Simulation summary

Ti2SiGe (space group Pm) by RPA@r2SCAN → mixing energy relative to TiSi and TiGe in the Cmcm structure 8.872 meV atom⁻¹